Relaxed structures from a DFT study of the recoil ejection of F from the surface of initially bare cubic TaN(100), then modified (N replaced by 3 F: 1.3 per nm²)

They can include metastable forms, forms that only their symmetry keeps from distorting, and reference structures, such as a clean host or a free molecule. Many lattices were held, and may come from another functional. Learned potentials proposed many of the starting structures, and made any amorphous part.

A slab (3 F, 31 N and 32 Ta atoms), relaxed in r2SCAN with the first 32 atoms held:
66
Lattice="8.7743 0 0 0 8.7743 0 0 0 22.6" pbc="T T F"
N 0 0 2
Ta 2.194 0 2
N 4.387 0 2
Ta 6.581 0 2
Ta 0 2.194 2
N 2.194 2.194 2
Ta 4.387 2.194 2
N 6.581 2.194 2
N 0 4.387 2
Ta 2.194 4.387 2
N 4.387 4.387 2
Ta 6.581 4.387 2
Ta 0 6.581 2
N 2.194 6.581 2
Ta 4.387 6.581 2
N 6.581 6.581 2
Ta 0 0 4.194
N 2.194 0 4.194
Ta 4.387 0 4.194
N 6.581 0 4.194
N 0 2.194 4.194
Ta 2.194 2.194 4.194
N 4.387 2.194 4.194
Ta 6.581 2.194 4.194
Ta 0 4.387 4.194
N 2.194 4.387 4.194
Ta 4.387 4.387 4.194
N 6.581 4.387 4.194
N 0 6.581 4.194
Ta 2.194 6.581 4.194
N 4.387 6.581 4.194
Ta 6.581 6.581 4.194
N 6.713 6.734 6.34
Ta 2.074 0.14 6.391
Ta 4.563 2.097 6.408
N 2.392 2.318 6.399
N 6.766 2.354 6.398
N 8.692 4.301 6.411
Ta 6.5 4.528 6.39
N 4.26 8.67 6.409
N 8.642 8.694 6.42
Ta 6.485 0.149 6.488
Ta 0.169 2.118 6.456
N 4.322 4.276 6.461
Ta 2.143 4.498 6.531
Ta 4.504 6.476 6.51
N 2.322 6.705 6.459
Ta 0.111 6.496 6.565
Ta 6.596 2.125 8.446
Ta 6.479 6.564 8.383
Ta 2.146 2.312 8.452
Ta 2.148 6.596 8.547
Ta 4.476 8.745 8.459
Ta 8.765 8.68 8.499
N 2.271 0.117 8.571
N 4.408 2.185 8.625
Ta 0.025 4.354 8.615
N 6.544 4.359 8.58
N 8.766 2.157 8.702
Ta 4.329 4.478 8.69
N 4.282 6.645 8.838
N 6.626 8.721 8.841
N 2.182 4.449 8.856
F 0.776 7.359 10.006
F 8.621 4.681 10.492
F 4.476 4.341 10.603
